First-principles data

According to PBEsol ΔSCF on r²SCAN+rVV10 geometries, a surface Ni atom (bonded to 5 Si, and to C and Al of the adsorbate; 0.2 Å above the adsorbate-free surface's top heavy atom) beside intact adsorbed AlMe3 on NiSi(010) (clean surface, Pnma indexing, b = shortest axis) (at a coverage of 0.89/nm²) (remark: its lab check passed, but had no case like this; the thin slab distorts; the surface is metastable, as it has a lower form; at best metastable, as a reacted form is lower) has a core-level Ni 2p3/2 binding-energy shift (relative to the substrate's own line) of -0.69 eV.